[MACE-MPA-0 (machine-learned potential)] rhombohedral Mg3BeS2Te2 [R3m, no. 160]: G_Hill = 15.95 GPa, E_Hill = 43.03 GPa, second-order elastic constant C11 = 72.85 GPa, second-order elastic constant C12 = 32.34 GPa, second-order elastic constant C13 = 31.38 GPa, second-order elastic constant C33 = 94.20 GPa
[PET-MAD-S 1.6 (machine-learned potential)] orthorhombic Zn3Sr4Si [Pmm2, no. 25]: G_Hill = 17.05 GPa, E_Hill = 42.72 GPa, Poisson's ratio (Hill) = 0.253, longitudinal wave velocity of the polycrystalline aggregate = 3.632 km s⁻¹, shear sound speed (polycrystalline) = 2.090 km s⁻¹, θD from the mean sound velocity = 221.0 K
[PET-OMat-S (machine-learned potential)] tetragonal ScMgSi6 [P4/mmm, no. 123], on the lattice of MgScGa6: G_Hill = 6.52 GPa, E_Hill = 18.64 GPa, second-order elastic constant C11 = 62.17 GPa, second-order elastic constant C12 = 37.98 GPa, second-order elastic constant C13 = 36.65 GPa, second-order elastic constant C33 = 54.50 GPa
[MACE-MPA-0 (machine-learned potential)] cubic AlIrZrMg [F-43m, no. 216]: G_Hill = 63.85 GPa, E_Hill = 168.8 GPa, second-order elastic constant C11 = 197.4 GPa, second-order elastic constant C12 = 137.6 GPa, second-order elastic constant C44 = 105.5 GPa, Poisson's ratio (Hill) = 0.322
[PET-OMAD-S+D3(BJ) (machine-learned potential)] tetragonal Ba4AsTe2Br [I4/mmm, no. 139]: G_Hill = 18.04 GPa, E_Hill = 45.66 GPa, second-order elastic constant C11 = 90.45 GPa, second-order elastic constant C12 = 6.02 GPa, second-order elastic constant C13 = 7.60 GPa, second-order elastic constant C33 = 70.09 GPa
[PET-OMAD-S (machine-learned potential)] tetragonal Al2ZnLaSi [I4mm, no. 107]: G_Hill = 32.64 GPa, E_Hill = 86.28 GPa, second-order elastic constant C11 = 111.2 GPa, second-order elastic constant C12 = 69.70 GPa, second-order elastic constant C13 = 59.80 GPa, second-order elastic constant C33 = 124.0 GPa
[PET-OMat-S (machine-learned potential)] tetragonal Co3Ni2 [I4/mmm, no. 139]: G_Hill = 98.19 GPa, E_Hill = 248.6 GPa, second-order elastic constant C11 = 344.1 GPa, second-order elastic constant C12 = 54.45 GPa, second-order elastic constant C13 = 135.1 GPa, second-order elastic constant C33 = 253.8 GPa
[PET-MAD-S 1.6 (machine-learned potential)] BaRh2Sb2 [I4/mmm]: G_Hill = 20.79 GPa, E_Hill = 55.25 GPa, second-order elastic constant C11 = 97.55 GPa, second-order elastic constant C12 = 32.57 GPa, second-order elastic constant C13 = 46.30 GPa, second-order elastic constant C33 = 54.69 GPa
[MACE-MPA-0 (machine-learned potential)] BaMgZnGa2 [F222]: G_Hill = 22.67 GPa, E_Hill = 56.34 GPa, highest Gamma-point phonon wavenumber of the calculated cell = 221.7 1/cm, configurational energy (I-4m2 ordering taken as zero) = -3.719 meV atom⁻¹, Poisson's ratio (Hill) = 0.243, longitudinal wave velocity of the polycrystalline aggregate = 3.663 km s⁻¹
[PET-OMat-S (machine-learned potential)] tetragonal Sc2ZnGeN4 [I-42m, no. 121], on the lattice of ZnGa2GeN4: G_Hill = 36.20 GPa, E_Hill = 103.1 GPa, second-order elastic constant C11 = 256.6 GPa, second-order elastic constant C12 = 218.5 GPa, second-order elastic constant C13 = 208.0 GPa, second-order elastic constant C33 = 260.2 GPa
[MACE-MPA-0 (machine-learned potential)] tetragonal CdPdLa2Sb2O2 [P-4m2, no. 115]: G_Hill = 29.93 GPa, E_Hill = 78.74 GPa, second-order elastic constant C11 = 107.7 GPa, second-order elastic constant C12 = 61.17 GPa, second-order elastic constant C13 = 53.96 GPa, second-order elastic constant C33 = 90.43 GPa
[EAM (force field)] Fe2Pd8Pt [C2/m]: G_Hill = 57.79 GPa, E_Hill = 157.7 GPa, Poisson's ratio (Hill) = 0.364, longitudinal wave velocity of the polycrystalline aggregate = 4.682 km s⁻¹, shear sound speed (polycrystalline) = 2.164 km s⁻¹, θD from the mean sound velocity = 299.9 K
[PET-OMat-S (machine-learned potential)] orthorhombic IrRu5 [Cmmm, no. 65]: G_Hill = 187.4 GPa, E_Hill = 466.0 GPa, Poisson's ratio (Hill) = 0.243, longitudinal wave velocity of the polycrystalline aggregate = 6.311 km s⁻¹, shear sound speed (polycrystalline) = 3.675 km s⁻¹, θD from the mean sound velocity = 504.6 K
[PET-OMat-S (machine-learned potential)] tetragonal In4ZnPd [P4/mmm, no. 123]: G_Hill = 19.18 GPa, E_Hill = 50.56 GPa, second-order elastic constant C11 = 73.44 GPa, second-order elastic constant C12 = 35.72 GPa, second-order elastic constant C13 = 33.86 GPa, second-order elastic constant C33 = 64.68 GPa
[MACE-MPA-0+D3(BJ) (machine-learned potential)] CaBi2ZrO6 [R3]: G_Hill = 34.57 GPa, E_Hill = 92.60 GPa, second-order elastic constant C11 = 172.3 GPa, second-order elastic constant C12 = 111.4 GPa, second-order elastic constant C13 = 56.77 GPa, second-order elastic constant C33 = 114.1 GPa
[PET-MAD-S 1.6 (machine-learned potential)] tetragonal Ag4Au [I4/mmm, no. 139]: G_Hill = 28.54 GPa, E_Hill = 77.52 GPa, second-order elastic constant C11 = 135.5 GPa, second-order elastic constant C12 = 58.52 GPa, second-order elastic constant C13 = 79.85 GPa, second-order elastic constant C33 = 112.2 GPa
[PET-MAD-S 1.6 (machine-learned potential)] monoclinic W2SrO6 [C2/m, no. 12]: G_Hill = 49.36 GPa, E_Hill = 129.1 GPa, Poisson's ratio (Hill) = 0.308, longitudinal wave velocity of the polycrystalline aggregate = 4.942 km s⁻¹, shear sound speed (polycrystalline) = 2.604 km s⁻¹, θD from the mean sound velocity = 359.9 K
[MACE-MPA-0 (machine-learned potential)] YNiO2 [P4/mmm], on the lattice of LaNiO2: G_Hill = 48.14 GPa, E_Hill = 109.6 GPa, second-order elastic constant C11 = 136.1 GPa, second-order elastic constant C12 = 65.14 GPa, second-order elastic constant C13 = -12.45 GPa, second-order elastic constant C33 = 120.0 GPa
[PET-OMat-S (machine-learned potential)] tetragonal Au4LaBa3 [P4/mmm, no. 123]: G_Hill = 14.11 GPa, E_Hill = 37.54 GPa, second-order elastic constant C11 = 62.31 GPa, second-order elastic constant C12 = 25.81 GPa, second-order elastic constant C13 = 22.90 GPa, second-order elastic constant C33 = 64.61 GPa
[PET-OMAD-S (machine-learned potential)] monoclinic Si7C3 [Cm, no. 8]: G_Hill = 72.00 GPa, E_Hill = 182.8 GPa, Poisson's ratio (Hill) = 0.269, HV (empirical estimate) = 10.87 GPa, longitudinal wave velocity of the polycrystalline aggregate = 9.010 km s⁻¹, shear sound speed (polycrystalline) = 5.062 km s⁻¹
[PET-MAD-S 1.6 (machine-learned potential)] monoclinic La2NSeF [C2/m, no. 12]: G_Hill = 28.50 GPa, E_Hill = 74.17 GPa, Poisson's ratio (Hill) = 0.301, longitudinal wave velocity of the polycrystalline aggregate = 4.143 km s⁻¹, shear sound speed (polycrystalline) = 2.210 km s⁻¹, θD from the mean sound velocity = 261.6 K
[MACE-MPA-0 (machine-learned potential)] hexagonal Ga2Co4TaSc [P-6m2, no. 187]: G_Hill = 60.09 GPa, E_Hill = 159.3 GPa, second-order elastic constant C11 = 250.4 GPa, second-order elastic constant C12 = 118.7 GPa, second-order elastic constant C13 = 112.6 GPa, second-order elastic constant C33 = 195.8 GPa
[PET-OMAD-S (machine-learned potential)] hexagonal InTi4SiC2 [P-6m2, no. 187]: G_Hill = 99.31 GPa, E_Hill = 241.9 GPa, second-order elastic constant C11 = 272.5 GPa, second-order elastic constant C12 = 79.74 GPa, second-order elastic constant C13 = 78.09 GPa, second-order elastic constant C33 = 270.8 GPa
[PET-MAD-S 1.6 (machine-learned potential)] tetragonal Ga2AgLaMg [I-4m2, no. 119]: G_Hill = 27.80 GPa, E_Hill = 73.31 GPa, second-order elastic constant C11 = 92.59 GPa, second-order elastic constant C12 = 61.25 GPa, second-order elastic constant C13 = 52.03 GPa, second-order elastic constant C33 = 91.04 GPa
[PET-OMat-S (machine-learned potential)] V3Hf3GeSi2 [P-62m]: G_Hill = 50.53 GPa, E_Hill = 135.8 GPa, second-order elastic constant C11 = 216.8 GPa, second-order elastic constant C12 = 132.5 GPa, second-order elastic constant C13 = 100.3 GPa, second-order elastic constant C33 = 204.5 GPa
[MACE-MPA-0+D3(BJ) (machine-learned potential)] NS2 [Im-3]: G_Hill = 8.13 GPa, E_Hill = 21.35 GPa, second-order elastic constant C11 = 39.46 GPa, second-order elastic constant C12 = 8.75 GPa, second-order elastic constant C44 = 5.16 GPa, Poisson's ratio (Hill) = 0.313
[MACE-MPA-0 (machine-learned potential)] monoclinic Mg2GeSn3O6 [Cm, no. 8] (remark: doubtful: it relaxed to a cell whose proportions differ from the given one's by over 8%): G_Hill = 15.33 GPa, E_Hill = 42.27 GPa, Poisson's ratio (Hill) = 0.379, longitudinal wave velocity of the polycrystalline aggregate = 4.203 km s⁻¹, shear sound speed (polycrystalline) = 1.854 km s⁻¹, θD from the mean sound velocity = 238.7 K
[PET-OMat-S (machine-learned potential)] tetragonal InAsS4 [I-4, no. 82]: G_Hill = 6.50 GPa, E_Hill = 16.67 GPa, second-order elastic constant C11 = 22.94 GPa, second-order elastic constant C12 = 1.38 GPa, second-order elastic constant C13 = 12.71 GPa, second-order elastic constant C33 = 21.12 GPa
[PET-OMat-S (machine-learned potential)] hexagonal PdZrSi [P-62m, no. 189]: G_Hill = 70.13 GPa, E_Hill = 182.1 GPa, second-order elastic constant C11 = 228.3 GPa, second-order elastic constant C12 = 107.8 GPa, second-order elastic constant C13 = 117.1 GPa, second-order elastic constant C33 = 214.1 GPa
[PET-OMat-S (machine-learned potential)] orthorhombic Hg3MgS2Se2 [Fmm2, no. 42]: G_Hill = 15.89 GPa, E_Hill = 42.77 GPa, Poisson's ratio (Hill) = 0.346, longitudinal wave velocity of the polycrystalline aggregate = 3.262 km s⁻¹, shear sound speed (polycrystalline) = 1.584 km s⁻¹, θD from the mean sound velocity = 174.9 K
[MACE-MPA-0+D3(BJ) (machine-learned potential)] Pb3Mg2S4Se [R3m]: G_Hill = 29.05 GPa, E_Hill = 75.14 GPa, second-order elastic constant C11 = 89.28 GPa, second-order elastic constant C12 = 38.80 GPa, second-order elastic constant C13 = 47.78 GPa, second-order elastic constant C33 = 101.5 GPa
[MACE-MPA-0 (machine-learned potential)] tetragonal FeIrCaP2 [I-4m2, no. 119]: G_Hill = 59.89 GPa, E_Hill = 145.7 GPa, second-order elastic constant C11 = 227.2 GPa, second-order elastic constant C12 = 54.42 GPa, second-order elastic constant C13 = 50.41 GPa, second-order elastic constant C33 = 87.51 GPa